Compound & Symmetry & Functional & Result \\
\hline
MgSn$_{3}$Cl$_{8}$ & C222 & r2SCAN+rVV10 & m$_{e}$* along c 0.26 m₀; electron m* (∥ a) 0.32 m₀; electron effective mass along b 2.4 m₀ \\
CaIn$_{2}$Te$_{4}$ & Cccm & r2SCAN+rVV10 & electron m* (∥ a) 0.21 m₀; m$_{e}$* along c 0.36 m₀; electron effective mass along b 0.49 m₀ \\
MgNb$_{2}$O$_{6}$ & C2/m & r²SCAN & electron effective mass along b 0.97 m₀; effective electron mass at 9° to the a* axis 2.8 m₀; effective mass m$_{n}$* for electrons 9° away from the c axis 7.6 m₀ \\
MgSi(BO$_{3}$)$_{2}$ & R$\bar{3}$ & r²SCAN & m$_{n}$* parallel to the (001) plane 0.98 m₀; m$_{e}$* along c 2.9 m₀ \\